crystal & symmetry & system & theory & remark & result \\
\hline
alpha-cristobalite SiO2 (101) surface carrying 4.9 × 10¹⁴ single silanols/cm² & - & band of the Si-O stretch of OH bonded to Si (mixed with the motion of the slab's own bonds; bend of OH bonded to Si; 5 modes per cell) at the reacting site before the step Hf-O-H* + TiCl4 → Hf-O-TiCl3* + HCl (earlier: HfCl4 binds at O-H and loses Cl as HCl, then H2O replaces the grafted group's Cl with OH, releasing HCl (three times)), in-plane cell area of 1.6 nm² & r2SCAN+rVV10 & such values missed their lab check in r2SCAN+rVV10 & intensity-weighted mean harmonic frequency 943 cm-1; harmonic frequency with H replaced by D 920 cm-1 \\
bixbyite indium oxide & - & Zn–Mo complex (Zn_In–Mo_In), lowest-energy configuration for each charge state & HSE06 hybrid DFT & not checked against measurements & (2+/+) level relative to the valence band maximum 1.96 eV; pressure coefficient of ε(+2/+1) − EV -12 meV/GPa; d[EC − ε(+2/+1)]/dP 49 meV/GPa \\
OH-terminated amorphous InGaZnO4 (6.9 OH nm⁻²) & - & Mo atom (in F4Mo; bonded to 4 F, and to 2 O of the surface) of the adsorbed product of the step O-H* + O-MoF5* → (O)2MoF4* + HF (earlier: MoF6 binds at O-H and loses F as HF), adsorbed at a surface density of 0.86 × 10¹⁴ per cm² & PBEsol ΔSCF on r2SCAN+rVV10 geometries & not checked against measurements; one small patch, and a learned potential made the glass; the surface is metastable, as it has a lower form; the product may have lower forms; less sure, as electrons probably drifted into a level that the hole pulls down; less sure for a transition metal in a compound & ΔEB(Mo 3d5/2) relative to Mo bound to 6 F in MoF6(g) -5.02 eV \\
monoclinic hafnium oxide & P21/c, monoclinic & H–Mg complex (H_i–Mg_Hf), total spin moment of 1 μB in the 0 charge state and 0 μB in the -1 charge state & HSE06 hybrid DFT & one charge is never the lowest (negative U); the host also self-traps holes; such energies were too low in their lab check & vertical optical transition energy for hole ionization at q = 0 2.35 eV \\
adsorbate-free Cu(111) & - & C atom (bonded to 2 H, N and C) of intact adsorbed HNEtMe, adsorbed at a surface density of 1.14 × 10¹⁴ per cm² & PBEsol ΔSCF on r2SCAN+rVV10 geometries & not checked against measurements; the hole is probably overscreened in this small cell & core-level C 1s binding-energy shift (relative to C bonded to 2 H, N and C in gaseous HNEtMe, after adding the adsorbate-free surface's work function) -0.57 eV \\
β-Si3N4 & P63/m & B on Si's site next to C on N's site, on the N site with 3 Si neighbours at a mean 1.73 Å, net spin 1 μB at charge +1 and 0 μB at charge 0 & HSE06 hybrid DFT & from an extrapolated curve; such barriers missed their lab check, and real ones can be far lower & classical activation energy for hole capture at charge 0, from the CC diagram 0.13 eV; Marcus barrier for hole capture in charge state 0 0.04 eV \\
N2H4* → NH2NH* + H* on EtCp-precovered Mo(110) (2.3 EtCp/nm²) & - & in-plane cell area 1.75 nm² & optB88-vdW//rev-vdW-DF2 & the same calculation in rev-vdW-DF2 missed its lab check on clean surfaces' barriers & reaction barrier measured from the adsorbed reactant 0.52 eV; reverse barrier referenced to the products adsorbed separately 1.79 eV \\
amorphous In-Ga-Zn oxide (In:Ga:Zn = 2:1:2) & - & O atom (of those within 4 Å) whose 1s level changes most at an O vacancy (charge +2) & LAK with a full core hole on r2SCAN geometries & such values missed their lab check; a learned potential made the glass; some sites include a lasting rearrangement of the glass & 1σ spread of the O K-edge absorption centroid over 31 sites 0.23 eV; spectral centroid Ec of the O K-edge absorption over 528–548 eV at 1 eV broadening, calibrated using the measured ZnO peak and averaged over the 3 sites with 2 In + 1 Ga coordination 538.50 eV; center of gravity of the O K-edge absorption from 528 to 548 eV (mean of the 5 sites coordinated to 2 In, 1 Ga and 1 Zn, with 1 eV broadening, energy scale calibrated to the measured ZnO peak) 538.30 eV; spectral centroid Ec of the O K-edge absorption over 528–548 eV at 1 eV broadening, calibrated using the measured ZnO peak and averaged over the 3 sites with 2 In + 2 Zn coordination 538.24 eV; spectral centroid Ec of the O K-edge absorption over 528–548 eV at 1 eV broadening, calibrated using the measured ZnO peak and averaged over the 3 sites with 3 In + 1 Zn coordination 538.38 eV; center of gravity of the O K-edge absorption from 528 to 548 eV (mean of the 4 sites coordinated to 1 In, 1 Ga and 1 Zn, with 1 eV broadening, energy scale calibrated to the measured ZnO peak) 538.44 eV \\
gaseous COI2 & - & name: diiodooxocarbon & binary-encounter-Bethe (BEB) theory on Hartree-Fock orbitals with an ωB97M-V threshold & this method missed its lab check & peak value of the total electron ionisation cross-section Q_ion 12.3 Å² \\
beta-Ga2O3 & C2/m & Fe on Ga's site next to Zn on Ga's site, charge +2, spin 3, on the Ga site with 4 O at a mean 1.84 Å and the Ga site with 6 O at a mean 2.00 Å, about C1 symmetry, nucleus: O with 2 Ga at 1.91 to 2.05 Å and 1 Zn at 2.00 Å, 4.7 Å from the atom with the most spin & r2SCAN on HSE06 geometries & the ground state is unsure & ¹⁷O quadrupolar coupling constant CQ -7.58 MHz; Voronoi atomic spin population ρ 0.633 electrons \\
reactant complex of the gas-phase protolysis NbH3Cp2 + HI → NbH3CpI + CpH & - & S = 0 & PBE0-D3(BJ)//ωB97X-D3(BJ) & not checked against measurements & ΔH_298 with respect to the isolated reactants -33.1 kJ/mol \\
cubic scandium oxide & - & W on the Sc site (W_Sc), 8a site, CN = 6 (O), d_avg = 2.12 Å & r2SCAN meta-GGA & the spin is unsure & local magnetic moment on the W atom in charge state -2, within its PAW sphere 1.09 μ_B \\
Si0.5Ge0.5(100)-(2×1), with one F on each dimer atom & - & etch step (*Ge)(*GeF)(*Si)SiF + F(g) → (*GeF)(*Si)SiF2 + *Ge• (F• breaking the Si-Ge back bond, from the Si side), at a site where one Si atom starts bonded to F at 1.59, Si at 2.36, Ge at 2.39, Ge at 2.47 Å, 1.22 nm² cell & RPBE//r2SCAN+rVV10 & not checked against measurements; its electronic state is in doubt; one random arrangement of the alloy & ΔE from the separated reactants to the product -3.49 eV \\
interstitial H atom in amorphous InGaSnZnO of composition In:Ga:Sn:Zn = 2:1:1:2 & - & charge state q = -1, hydroxyl with r(O–Sn) = 2.21 Å, r(O–In) = 2.31, 2.41 Å and r(H···O) = 2.2 Å to the next O & r2SCAN meta-GGA & a learned potential made the glass; this method's wavenumbers just missed their lab check & calculated harmonic O-H stretch frequency 3509 cm-1 \\
α-alumina & - & Pb on the Al site (Pb_Al), charge 0, spin 1/2, about C3 symmetry, nucleus: Al with 6 O at 1.88 to 1.96 Å, 2.96 Å from the atom with the most spin & PBEsol on HSE06 geometries & the isotropic part lacks core polarization & isotropic ²⁷Al HFCC -2.87 MHz; ²⁷Al anisotropic hyperfine constant b (A∥ = a + 2b) 0.34 MHz \\
amorphous indium zinc oxide with an atomic In:Zn ratio of 2:1 & - & In atom (bonded to 6 O at 2.09 to 2.44 Å), quenched structure 8, no defects & HSE06 on r2SCAN geometries & such values missed their lab check, which had only other elements; a learned potential made the glass & ¹¹⁵In C_Q 284 MHz \\
free-standing rutile (P42/mnm) GeO2(001) slab with 10 cation layers & - & 2×2 slab model with a 78 Å² cross section, 4 H2O added to each of its two faces & PBEsol on r2SCAN+rVV10 geometries & the same calculation in r2SCAN+rVV10 missed its lab check & specific surface energy (mean of both faces, relative to the crystal and free H2O at 0 K) 0.46 J/m²; reaction energy per H2O taken up by the bare film (negative if exothermic) -2.050 eV \\
planar-constrained hexagonal h-Al0.67Sc0.33N with 2.08% of the cations replaced by Ca and 2.08% by Si & - & zero external stress, random alloy modelled by one Al30Sc16SiCaN48 SQS & r2SCAN+rVV10 & - & mean Bader charge on Al atoms 2.51 e; mean Bader charge on Sc atoms 1.88 e; mean Bader charge on Ca atoms 1.38 e; mean Bader charge on Si atoms 3.12 e; mean Bader charge on N atoms -2.29 e \\
interstitial H near the interface of amorphous ZrO2 on amorphous Al2O3 & - & 1.6 Å into the amorphous ZrO2 from interface 2, bonded to 1 O at charge +1, bonded to 2 Zr at charge -1 & r2SCAN meta-GGA & one site in one model; one charge is only metastable; the H stays a proton, with its electrons on the stack's own atoms; its depth differs with its charge; the same calculation in HSE06 missed its lab check & +1/0 CTL referenced to the VBM of amorphous ZrO2 4.02 eV \\
single Ru atom adsorbed on Ru(10-15) with 11.8 preadsorbed O atoms per nm² & - & in-plane cell area 1.35 nm² & RPBE//rev-vdW-DF2 & the same calculation in rev-vdW-DF2 missed its lab check on clean surfaces; the layer rearranges into a higher form than its reference, and a lower one may exist; the search may have missed a lower arrangement of the layer & formation energy relative to Ru(s) -0.14 eV; shift in adsorption energy vs. the clean surface (positive if weaker) -0.50 eV \\
ordered Hf0.5Zr0.5O2 & Pc, monoclinic & Cr on the Hf site (Cr_Hf), total spin moment of 2 μB in the 0 charge state and 3 μB in the -1 charge state & HISS + one-dimensional multiphonon theory with HSE06 coupling & the host also self-traps holes; near or past the s-wave limit, so it only shows fast capture; depends on where the coupling is taken; such values missed their lab check badly, and real capture can be far faster & hole trapping cross-section at room temperature, direct multiphonon mechanism, trap charge -1 before capture 1.7e-14 cm² \\
a layer of atomic N on the Si-terminated C49-TiSi2(021) surface & - & axes a < c < b, 9.8 N atoms/nm² & RPBE on rescaled rev-vdW-DF2 geometries & the same calculation in rev-vdW-DF2 missed its lab check on pure metals; the real surface would probably be partly covered by its own adatoms; the layer reconstructs the surface, and other reconstructions may be lower; metastable, as a structure with one of the layer's atoms under the surface lies lower & average adsorption energy per N atom relative to NH3(g) − 3/2 H2(g), negative if exothermic 0.31 eV \\
aluminum nitride (AlN) & - & H–Sc complex (H_i–Sc_Al), spin magnetic moments of 0 and 1 μB in charge states +1 and 0, respectively, metastable in charge state 0 & DD-r2SCAN & one charge is never the lowest (negative U) & (+/0) level relative to the valence band maximum 5.31 eV; (+/0) level's depth below the conduction band minimum 1.34 eV \\
perovskite BaTiO3 with 2 Na for Ba and 2 Ta for Ti in 8 formula units & - & one quasi-random cell, stress-free, space group Cm, pseudocubic axes a ≤ b ≤ c & r2SCAN+rVV10 & not checked against measurements; the cell is polar, so this may be a frozen ferroelectric's response; includes local shifts around the defects & ionic polarization P_ion (nominal charges) 19.7 μC/cm² \\